First-principles data

crystal; space group; theory; elastic stiffness constant C24 [GPa]; elastic stiffness constant C25 [GPa]; elastic stiffness constant C26 [GPa]; elastic stiffness constant C34 [GPa]; elastic stiffness constant C35 [GPa]; elastic stiffness constant C36 [GPa]
C₁₆H₁₃N₃; P1̄, #2; r2SCAN+rVV10; -0.7; -0.6; -3.5; -3.6; -7.5; 0.1
Co₂Mn₃Ti(PO₄)₆; P1, #1; r2SCAN+U; -0.8; 15.3; -1.4; -1.1; 11.4; -1.8